First-principles data

Q: What does MGGAC give for C2H4P4 (Cc) (at 1.5 GPa)?
A: The mean electron mass is 0.95 electron masses.

Q: What does DFT-PBEsol give for Ba$_{2}$Sr$_{2}$Se$_{3}$Te (I4/mmm) (at 6 GPa)?
A: The mean electron mass is 0.31 electron masses.